First-principles data

Within r2SCAN meta-GGA, V_Zn× in MgZnSiO₄ in Imma (28-site supercell) is found to have a net spin magnetization integrated over the cell of 2 μ_B and a maximum site-projected spin moment of 0.202 μ_B.
Within revTPSS, Pd₃Pt₂NiSi₂Ge in Pm is found to have a density of states N(E) averaged over approximately EF ± 0.4 eV of 0.249 states/eV per atom.
Within rev-vdW-DF2, MoSeTe in C2/m is found to have a volume of 23.2 Å^3/atom.
Within DFT (PBE), the (0001) surface of alpha-quartz SiO2 in P3121 (7.4 Å film) is found to have a conduction band minimum below the vacuum level of 4.91 eV. In experiments on SiO2 (amorphous), the electron affinity is 0.9 eV (298 K).